Crystal & System & Theory & Remark & Result \\
\hline
monoclinic ZrO$_{2}$ & N$_{\mathrm{O}}$–Ti$_{\mathrm{Zr}}$ pair & DFT (r2SCAN) & the host may rearrange around N_O(+3) & binding energy (positive if they attract) (N_O(+3) + Ti_Zr(0) → N_O–Ti_Zr(+3)) 1.13 eV \\
m-HfO$_{2}$ & La$_{\mathrm{Hf}}$–Nb$_{\mathrm{Hf}}$ pair & PBE0 & - & binding energy (positive if they attract) (La_Hf(0) + Nb_Hf(+1) → La_Hf–Nb_Hf(+1)) 0.24 eV; binding energy (positive if they attract) (La_Hf(-1) + Nb_Hf(+1) → La_Hf–Nb_Hf(0)) 0.39 eV; binding energy (positive if they attract) (La_Hf(-1) + Nb_Hf(0) → La_Hf–Nb_Hf(-1)) 0.13 eV; binding energy (positive if they attract) (La_Hf(-1) + Nb_Hf(-1) → La_Hf–Nb_Hf(-2)) -0.12 eV \\